Computed values

CoBi2Se4 (R-3m)
functional: rev-vdW-DF2
cell parameter a: 3.942 angstrom
c-axis lattice parameter: 37.84 angstrom
calculated density: 7.758 g/cm3
mean nearest-neighbour distance: 2.706 angstrom
mean interlayer distance: 12.61 angstrom

CdSnO3 (cadmium metastannate), thin (0001)-oriented layer, about 15 Å thick (on the ordered crystal's own axes)
functional: WC
electron affinity χ: 4.89 eV

Ca2N (R-3m), (11-20) surface, 8.9 Å film
functional: PBEsol
D(E) averaged from about 0.2 eV below to about 0.2 eV above E_F: 0.339 states/eV per atom

4H-stannic sulfide (P63mc), atomically thin sheet, 1 layer
functional: HSE06@PBE
electron affinity χ: 4.94 eV
experiment: SnS2 (P-3m1): electron affinity = 4.16 eV (single crystal, 300 K, slight surface contamination, possible band bending, XPS and IPES)

SrGaAl2Si (P-3m1), (11-20) surface plane, 4.2 Å film
functional: PBE
D(E) averaged from about 0.2 eV below to about 0.2 eV above E_F: 0.796 states/eV per atom

SnO2 (tin(IV) oxide), thin (010)-oriented layer, about 12 Å thick
functional: LAK
valence band maximum below the vacuum level: 7.67 eV

C11b tungsten silicide, (001) surface plane, 3.9 Å film
functional: r2SCAN+SOC
remark: doubtful: it includes the strain energy of another functional's geometry
surface energy per unit area: 2.57 J/m²

α-stannous sulfide (Pnma), (110) surface plane, 7.6 Å film
functional: MS2
surface energy per unit area: 0.36 J/m²